Calculated properties

Compound, Symmetry, Case, Functional, Remark, Result
a Si dangling bond (backed by two Si and one O) near the interface of HfO2 on Si(001), -, "0.6 Å into the Si from interface 2, the lower (001) face of Si against HfO2, total charge 0, reaction: Si• + NH3 → Si-NH2 + H", r²SCAN + harmonic transition-state theory, "one path at one site in one model; the bonds that change differ from those named; the released atom ends up bonded, not free; only H's modes are counted; no tunnelling; not checked against measurements", kH/kD for the reverse reaction at 125 °C 2.0; kH/kD for the reverse reaction at 400 °C 1.6
"H-passivated Si(100)-(2×1), each dimer atom bonded to one H", -, "reaction Si-H* + Si(nPr)Cl3 → Si-Si(nPr)Cl2* + HCl (ligand exchange on a hydrogen-ended surface), 1.18 nm² cell", transition-state theory on ωB97M-V//r²SCAN+rVV10 with a CCSD(T) cluster correction, not checked against measurements; another reaction may be faster, "common logarithm of the barrier-crossing frequency per free site, in s⁻¹, from the gas at 1 Torr and 100 °C -21.5; common logarithm of the barrier-crossing frequency per free site, in s⁻¹, from the gas at 1 Torr and 200 °C -16.9; common logarithm of the barrier-crossing frequency per free site, in s⁻¹, from the gas at 1 Torr and 300 °C -13.9; common logarithm of the barrier-crossing frequency per free site, in s⁻¹, from the gas at 1 Torr and 400 °C -11.8; lg(k/s⁻¹), adsorbed state → TS, at 100 °C -14.3; lg(k/s⁻¹), adsorbed state → TS, at 200 °C -8.7"
theta-aluminium oxide, "C2/m, no. 12", "(V_O–V_O) defect complex, in its lowest form at each charge", DD-r²SCAN, not checked against measurements, "defect relaxation volume for q = 0 -3.8 Å3; slope of the defect formation energy versus biaxial strain in the (001) plane (tensile positive) for charge state 0 125 meV/%; strain coefficient of the formation energy for uniaxial stress along [100], tension positive, charge state q = 0 -27 meV/%"
Pt_5 cluster on the clean wurtzite ZnO(10-10) surface, -, "lowest form found, unreacted with the surface", r²SCAN+rVV10, this method missed its lab check, energy per atom to break the cluster up completely into isolated adatoms on the surface 1.38 eV; E_form per atom (vs. bulk metal) 1.64 eV; Eb = (E_slab + n E_atom − E_cluster/slab)/n 4.47 eV
a-InGaZnO (In:Ga:Zn = 1:3:2), -, "Ga atom (bonded to 6 O at 1.99 to 2.20 Å), defect-free, quenched sample 5", r²SCAN with semicore states, such values missed their lab check; a learned potential made the glass, ⁷¹Ga C_Q 10.7 MHz
clean (110) surface of molybdenum, -, "band of the rock of CH3 bonded to C (mixed with the twist of CH2 bonded to C and S; the higher in wavenumber of 2 such; one mode per cell) at the reacting site after the step EtSH → SEt* + H* (EtSH dissociates at a bond to H), 1.1 nm² cell", r²SCAN+rVV10, not checked against measurements; the product may have lower forms, "infrared intensity I⊥ (per cell, field perpendicular to the surface plane) 0.4 km/mol"
Al(CH3)ClI on Al/Sc-terminated Al3Sc(111), -, -, optB88-vdW//rev-vdW-DF2, "the same calculation in rev-vdW-DF2 missed its lab check on binding energies; some starts fell apart, so it may be short-lived", harmonic Gibbs free energy of adsorption at 10 Pa and 200 °C -0.75 eV; harmonic Gibbs free energy of adsorption at 10 Pa and 300 °C -0.48 eV; harmonic Gibbs free energy of adsorption at 10 Pa and 400 °C -0.22 eV
clean (001) face of TiSi2 in the C54 structure, -, "surface Ti atom (bonded to 7 Si, and to Cl of the adsorbate; 0.1 Å above the adsorbate-free surface's top heavy atom) beside reacted AlCl3 (inserted into a surface bond), coverage 0.64 per nm²", r²SCAN on r²SCAN+rVV10 geometries, "the thin slab distorts; the surface is metastable, as it has a lower form; other products may be lower", net Bader charge of the titanium atom in the ground state 1.31 e; q_Bader(Ti) with the core hole (hole charge included) 0.91 e
Ta (tantalum metal), "Im-3m, no. 229", "1/2⟨111⟩ screw dislocation with an O interstitial, Burgers vector 1/2⟨111⟩, line along ⟨111⟩, one defect per 8.5 Å of line", GGA-PBEsol, -, O nearest-neighbour distance in bulk 2.02 Å; Löwdin charge of O in the bulk -0.49 e
gaseous ZnFCl, -, name: chlorofluorozinc, CCSD(T)//ωB97X-D3(BJ), not checked against measurements, AIE 12.00 eV; vertical electron affinity (VEA) 0.29 eV; EA (adiabatic) 0.94 eV; anion VDE 2.24 eV
gas-phase dissociative ionization e⁻ + BMe2I → BMeI⁺ + CH3 + 2 e⁻, -, -, B2GP-PLYP-D3(BJ)//ωB97X-D3(BJ), not checked against measurements, thermochemical reaction threshold ΔE(0 K) 10.80 eV
a 2-atom Rh cluster on bare β-Mo2N(001), -, lowest heaped or upright form, GGA-PBEsol, -, "d_min(Rh-Rh) in the cluster 2.25 Å; closest contact with a surface Mo atom 2.58 Å; sum of the Bader charges of the cluster atoms -0.64 e; μ_spin(cluster), Hirshfeld 1.4 μ_B; E_adh (vs. isolated cluster at its as-adsorbed geometry, positive if bound) 5.19 eV"
a-In-Zn-O (cation ratio In:Zn = 1:3), -, "O atom (bonded to 4 Zn; 2.69 Å from the defect) at interstitial H (charge -1; as H on metal; nearest metals Zn at 1.7 Å, Zn at 1.7 Å, Zn at 2.6 Å, In at 3.0 Å and Zn at 3.1 Å)", HSE06 on r²SCAN geometries, "such values missed their lab check; a learned potential made the glass; usually not the lowest form at this charge; includes a lasting rearrangement of the glass; the sign means little, as η is near 1", C_Q(¹⁷O) -2.16 MHz
bare amorphous InGaZnO4, -, "surface O atom (bonded to Ga, Zn and In, and to Hf of the adsorbate; 1.7 Å below the adsorbate-free surface's top heavy atom) beside intact adsorbed Hf(NMe2)4, coverage 0.86 per nm²", r²SCAN on r²SCAN+rVV10 geometries, "one small patch, and a learned potential made the glass; partly dissociated, with a bond stretched by over 18%", net Bader charge of the oxygen atom in the ground state -1.33 e; q_Bader(O) with the core hole (hole charge included) -0.83 e
the product complex of the gas-phase ligand exchange Cu(iPr-amd) + Al(CH3)2Cl → CuCl + Al(iPr-amd)(CH3)2, -, "singlet; iPr-amd: N,N'-diisopropylacetamidinate", PBE0-D3(BJ)//ωB97X-D3(BJ), not checked against measurements, "H_rel (298 K, separated reactants as zero) -257.4 kJ mol⁻¹"
H/Si0.5Ge0.5(100)-(2×1) at a coverage of one H on each dimer atom, -, "etch step (*Ge)2(*GeH)Si(OH) + H2O(g) → (*Ge)2Si(OH)2 + *GeH2 (H2O breaking the Si-Ge dimer bond), at the Si that starts bonded to O at 1.66, Ge at 2.39, Ge at 2.39 and Ge at 2.46 Å, whose 2.46 Å bond breaks, 1.22 nm² cell", r²SCAN+rVV10, this method missed its lab check on barriers; one random arrangement of the alloy, "ΔE‡ relative to the adsorbed reactants 1.17 eV; transition-state energy relative to the separated reactants 0.69 eV; Ea,rev 1.69 eV"